crystal & symmetry & experimental value & functional & result \\
\hline
sodium metaborate & R-3m & NaBO2 (R-3c): formation enthalpy -977 kJ/mol (298 K) & r²SCAN & E_form -2.3 eV/atom \\
tin dibromide & C2/c & SnBr2 (Pnma): band gap 3.4 eV & r²SCAN & calculated smallest direct gap 3.21 eV \\